- HfSSe in P-3m1, P-3m1 order with 38% unlike pairs: MACE-MPA-0+D3(BJ) (machine-learned potential) energy relative to the P3m1 order with 38% unlike pairs -11.48 meV/atom
- SnSi$_6$C$_7$ in R3m, +2% biaxial strain in the (11-20) plane: LDA hole mass (harmonic mean over directions) 0.572 m_e
- strontium zirconium titanium oxide (Sr$_2$ZrTiO$_6$) in I4/m: PBEsol (remark: without LO-TO splitting) top optical phonon 807 cm⁻¹
- Er$_{12}$V$_2$In$_3$ intermetallic in I4/mmm: PBE energy of formation -0.11 eV per atom